Computed values

GGA-PBE predicts that a (10-11)-oriented Nb2WMo2 surface in R-3m, rhombohedral (11.3 Å thick film) has a density of states within about 0.2 eV of the Fermi energy of 0.771 states/eV per atom. PBE+D3(BJ) gives LaH3 (lanthanum trihydride) in Fm-3m, cubic (remark: doubtful) a density of states within about 0.2 eV of the Fermi energy of 0.024 states/eV per atom. r²SCAN predicts that a (100)-oriented TiGeSi surface in Fdd2, orthorhombic (6.1 Å thick film) has a density of states within about 0.2 eV of the Fermi energy of 0.648 states/eV per atom. LDA (VWN) gives a 2D form of ZrSeTe in P-3m1, trigonal (3-layer) a density of states within about 0.2 eV of the Fermi energy of 0.264 states/eV per atom. GGA-PBEsol gives a (10-10)-oriented surface of TaN (tantalum nitride) in P6_3/mmc, hexagonal (10.0 Å thick film) a density of states within about 0.2 eV of the Fermi energy of 0.361 states/eV per atom. r²SCAN gives bcc lithium a density of states within about 0.2 eV of the Fermi energy of 0.438 states/eV per atom and a mean Fermi velocity ⟨v_F⟩ of 9.322 10⁵ m/s. GGA-PBE predicts that the (001) surface of bcc Fe in Im-3m (15.6 Å film) has a density of states within about 0.2 eV of the Fermi energy of 1.073 states/eV per atom, a spin polarisation near the Fermi level of -1.27 % and a largest on-site spin moment of 2.979 μB. GGA-PBEsol predicts that the (010) surface of NiVTe4 in P21/m (5.4 Å film) has a density of states within about 0.2 eV of the Fermi energy of 0.420 states/eV per atom. GGA-PBE predicts that a (100)-oriented ZrLi surface in P4/nmm, tetragonal (4.5 Å thick film) has a density of states within about 0.2 eV of the Fermi energy of 1.057 states/eV per atom. GGA-PBEsol predicts that a (001)-oriented anatase iridium oxide surface (9.6 Å thick film) has a density of states within about 0.2 eV of the Fermi energy of 0.768 states/eV per atom. r²SCAN predicts that Au2Ag in P-3m1, trigonal has a density of states within about 0.2 eV of the Fermi energy of 0.258 states/eV per atom and a mean Fermi velocity ⟨v_F⟩ of 13.67 10⁵ m/s. GGA-PBEsol gives a (100)-oriented slab of LiFeAs (lithium iron arsenide) (ca. 8 Å thick, outermost lithium exchanged for cadmium) a density of states within about 0.2 eV of the Fermi energy of 0.693 states/eV per atom, a spin polarisation near the Fermi level of -12.69 % and a largest on-site spin moment of 2.106 μB. GGA-PBE gives a (100)-oriented CoNiCu surface in C2/m, monoclinic (12.2 Å thick film) a density of states within about 0.2 eV of the Fermi energy of 1.061 states/eV per atom, a spin polarisation near the Fermi level of -66.81 % and a largest on-site spin moment of 1.722 μB. RPBE predicts that Nb2AsP in Imm2, orthorhombic (remark: doubtful) has a density of states within about 0.2 eV of the Fermi energy of 0.174 states/eV per atom and a mean Fermi velocity ⟨v_F⟩ of 3.149 10⁵ m/s. GGA-PBEsol predicts that the (11-20) surface of Nb2CN in P-3m1 (10.5 Å film) has a density of states within about 0.2 eV of the Fermi energy of 0.560 states/eV per atom. GGA-PBEsol gives the (100) surface of In3P2As in I4/mmm (3.9 Å film) (remark: doubtful) a density of states within about 0.2 eV of the Fermi energy of 0.344 states/eV per atom. GGA-PBEsol predicts that a (010)-oriented Hf2ZrTiN4 surface in C2/m, monoclinic (7.9 Å thick film) has a density of states within about 0.2 eV of the Fermi energy of 0.561 states/eV per atom. GGA-PBEsol gives a (11-20)-oriented CdI2-type palladium ditelluride surface (4.0 Å thick film) a density of states within about 0.2 eV of the Fermi energy of 0.554 states/eV per atom. r²SCAN predicts that TaWMoP3 in Amm2, orthorhombic has a density of states within about 0.2 eV of the Fermi energy of 0.402 states/eV per atom. PBE+rVV10L predicts that a (001)-oriented CrB-type calcium monosilicide surface in Cmcm, orthorhombic (7.7 Å thick film) has a density of states within about 0.2 eV of the Fermi energy of 0.474 states/eV per atom. RPBE predicts that a (100)-oriented NaAlGe surface in P4/nmm, tetragonal (8.4 Å thick film) (remark: doubtful) has a density of states within about 0.2 eV of the Fermi energy of 0.124 states/eV per atom. r²SCAN predicts that a (110)-oriented Nb2TaCN2 surface in I4mm, tetragonal (6.6 Å thick film) has a density of states within about 0.2 eV of the Fermi energy of 0.449 states/eV per atom. GGA-PBE predicts that a 2D form of Bi3Se4 in R-3m, rhombohedral (1L nanosheet) has a density of states within about 0.2 eV of the Fermi energy of 0.334 states/eV per atom. GGA-PBEsol predicts that a (100)-oriented TiRuO4 surface in Cmmm, orthorhombic (9.7 Å thick film) has a density of states within about 0.2 eV of the Fermi energy of 0.542 states/eV per atom and a spin polarisation near the Fermi level of -18.61 %. GGA-PBE gives a (110)-oriented MnCo2Pd surface in P4mm, tetragonal (7.8 Å thick film) a density of states within about 0.2 eV of the Fermi energy of 0.906 states/eV per atom, a spin polarisation near the Fermi level of -54.86 % and a largest on-site spin moment of 3.988 μB. rev-vdW-DF2 predicts that a (10-10)-oriented TaMoN2 surface in P-3m1, trigonal (7.5 Å thick film) has a density of states within about 0.2 eV of the Fermi energy of 0.455 states/eV per atom. GGA-PBEsol predicts that Cu2SeBr in R3m, rhombohedral has a density of states within about 0.2 eV of the Fermi energy of 0.514 states/eV per atom and a mean Fermi velocity ⟨v_F⟩ of 3.923 10⁵ m/s. GGA-PBEsol predicts that ZrTiN in Cmmm, orthorhombic has a density of states within about 0.2 eV of the Fermi energy of 0.539 states/eV per atom, a VRH shear modulus G of 115.2 GPa and an aggregate Young's modulus Y (VRH) of 290.1 GPa. optB88-vdW predicts that a 2D form of HfSnSe2Te2 in Pm, monoclinic (1L nanosheet) has a density of states within about 0.2 eV of the Fermi energy of 0.248 states/eV per atom. GGA-PBE predicts that the (10-10) surface of WMoN2 in P-3m1 (7.3 Å film) has a density of states within about 0.2 eV of the Fermi energy of 0.394 states/eV per atom. GGA-PBE predicts that NiO in Fm-3m (remark: not the ground state; doubtful) has a density of states within about 0.2 eV of the Fermi energy of 0.562 states/eV per atom and a mean Fermi velocity ⟨v_F⟩ of 2.885 10⁵ m/s. r²SCAN gives TiTe2 (titanium ditelluride) in R3m, rhombohedral (remark: doubtful) a density of states within about 0.2 eV of the Fermi energy of 0.338 states/eV per atom.